We ran PBEsol on GaAl2N3 (space group I4/mmm) and found that its θ$_D$ from elastic constants is 972.5 K.
When trigonal TaWC (space group #156) is calculated with r2SCAN, the θ$_D$ from elastic constants is 462.9 K.
When cubic ordered CsI$_{0.75}$Cl$_{0.25}$ (space group #229) is calculated with PBE, the θ$_D$ from elastic constants is 126.9 K.
As measured, Cd (P63/mmc) has a Debye temperature of 172 K (calorimetric, specific heat). When hcp elemental cadmium (space group #194) is calculated with r2SCAN (remark: doubtful: it relaxed to a cell whose proportions differ from the given one's by over 8%), the θ$_D$ from elastic constants is 175.0 K.